Computed values

With DFT (r2SCAN), we obtain for the Ca-Mg-Pd compound Ca2MgPd2 in Immm, #71 (remark: without LO-TO splitting) a maximum zone-center phonon frequency (no LO-TO splitting) of 278 1/cm.